Simulation summary

Calculations on BCl3 on amorphous InGaZnO4 with 6.9 OH/nm² (coverage 0.86 per nm², intact) with HSE06-D3//r2SCAN+rVV10 (remark: not checked against measurements; one small patch, and a learned potential made the glass; the surface is metastable, as it has a lower form; a bond of the surface opens) yield an E_slab+ads − E_slab − E_ads,free of -2.47 eV.
Calculations on an antiparallel bilayer of SnSe2 in AbC AcB stacking (sites lettered from the bottom, anions in capitals, doped by two symmetric gates, carriers at 300 K, atoms held fixed) with LDA (remark: not checked against measurements) yield a share of the conduction electrons in layer 1 from the bottom at n_2D = 0.3×10¹³ cm⁻² of 0.33, a share of the conduction electrons in layer 2 from the bottom at n_2D = 0.3×10¹³ cm⁻² of 0.67, a share of the conduction electrons in layer 1 from the bottom at n_2D = 1×10¹³ cm⁻² of 0.34, a share of the conduction electrons in layer 2 from the bottom at n_2D = 1×10¹³ cm⁻² of 0.66, a share of the conduction electrons in layer 1 from the bottom at n_2D = 3×10¹³ cm⁻² of 0.36 and a share of the conduction electrons in layer 2 from the bottom at n_2D = 3×10¹³ cm⁻² of 0.64.
Calculations on an N atom (bonded to 3 Si at 1.71 to 1.78 Å; 1.8 Å from the defect's centre; 0.6 Å into the amorphous Si3N4 from the interface) at a Si dangling bond (backed by three N) (charge 0; spin moment 1 μB; 2.3 Å into the amorphous Si3N4 from the interface) in a stack of atomistic model 2 of a layer of SiO2 on top of Si3N4 with PBEsol ΔSCF on HSE06 geometries (remark: atoms' shifts narrowly missed their lab check; one small model of the interface) yield an initial-state (IS) core-level shift ΔE_IS of N 1s, with the mean binding energy inside the defect-free amorphous Si3N4 taken as zero of 0.23 eV and a N 1s CLS, screening part (ref. mean line inside defect-free a-Si3N4) of 0.11 eV.
With PBEsol on r2SCAN+rVV10 geometries, we obtain for a free-standing (001) film of 6 cation layers cut from tetragonal (P42/nmc) ZrO2 (indexed on a 3.6 × 3.6 × 5.2 Å cell, with 1 × (O added as a peroxide) on each face per 26 Å² cell) (remark: not checked against measurements) a surface energy per unit area (mean of both faces, relative to the crystal and free O2 at 0 K) of 1.3 J/m², an E − E_ref (ref.: bulk monoclinic P21/c with isolated O2 at 0 K) of 422.7 meV per cation, a relative energy of the parent bulk polymorph, referenced to bulk monoclinic P21/c of 78.7 meV per cation, a peroxide formation energy per added O, referenced to the clean slab and O2 (negative = exothermic) of -0.120 eV and an absolute vacuum-level difference between the two surfaces of 0.00 eV.
Calculations on [Mn(HO2)(H2O)5]⁺(aq) = [Mn(HO2)(OH)(H2O)4](aq) + H⁺(aq) (ligand, in any protonation state: peroxide) with r2SCAN-D4/SMD//B3LYP-D4 with no outer waters and a literature proton hydration energy (remark: the same calculation in ωB97M-V/SMD missed its lab check; the method's mean absolute error on like measurements is 4.0 log units) yield an acid dissociation constant (pKa) at 25 °C of 12.8.
With r2SCAN, we obtain for tetragonal Hf0.5Zr0.5O2:Si (P42/nmc, Si at 9.38% of cations) (stress-free, one quasi-random Zr15Hf14Si3O64 cell) (remark: not checked against measurements; the tetragonal cell is distorted, and is tetragonal only on average) a shortest lattice parameter of the pseudocubic cell of 5.038 Å, an intermediate pseudocubic lattice constant of 5.039 Å and a longest pseudocubic lattice parameter of 5.262 Å.
With HSE06, we obtain for a defect pair of Ge replacing Si and an O interstitial in beta-silicon nitride (charge -1, spin 1/2, about C1 symmetry, nucleus: Si with 1 O at 1.76 Å and 4 N at 1.77 to 1.90 Å, 1.76 Å from the atom with the most spin) (remark: this charge is never the stable one) a local spin population from Voronoi analysis of -0.011 electrons, a local s-channel spin population (PAW-sphere projection) of -0.003 electrons, an integrated p spin density inside the atomic PAW sphere of -0.007 electrons and a d-orbital spin population in the atom's PAW sphere of -0.001 electrons.
With optB88-vdW//rev-vdW-DF2, we obtain for an adlayer of atomic B on Mo(111) (1.2 nm² cell) (remark: the surface itself rearranges) an E_form per adsorbate (mean, 14.1 nm⁻², reference states BH3(g), H2(g)) of -1.54 eV.
Calculations on an O atom (bonded to 3 Ga; 3.45 Å from the defect) (the higher in coupling of 2 such) at an O vacancy holding one H (charge -1; as H on metal; the missing O was bonded to 4 Ga; nearest metals Ga at 1.2 Å, Ga at 1.5 Å, Ga at 3.2 Å, Ga at 3.4 Å and Ga at 3.4 Å) in Ga2O3 in the amorphous phase with LAK on r2SCAN geometries (remark: such values missed their lab check; a learned potential made the glass; metals trap two of the electrons, and in HSE06 such forms are almost never as stable as charge +1) yield an electric quadrupole coupling constant C_Q of the O-17 nucleus of 4.54 MHz.
With HSE06-D3(BJ)//r2SCAN+rVV10, we obtain for the etch step (*Si)SiH(OH)2 + H2O(g) → *SiH + SiH(OH)3(g) (H2O breaking the last Si-Si back bond) on Si(111), with one H on each top Si atom (1.15 nm² cell) (remark: not checked against measurements) an adsorption energy before reaction (negative if bound) of -0.41 eV, a net reaction energy including product desorption, relative to the separated reactants of -0.66 eV, an energy change from the separated reactants to the products as adsorbed, desorption not included of -0.95 eV and a product desorption energy of 0.29 eV.
Calculations on InF3 + SiH4 → In(SiH3)F2 + HF (silylation, gas phase) with PW6B95-D3(BJ)//ωB97X-D3(BJ) (remark: not checked against measurements) yield a ΔH‡ (298 K, singlet path, vs. separated reactants) of 80.2 kJ/mol.
Calculations on the unimolecular decomposition of the isolated RhF(OH) cation to RhF + OH⁺ with ωB97M-V//ωB97X-D3(BJ) (remark: not checked against measurements) yield a reaction energy for dissociation at 0 K of 6.35 eV.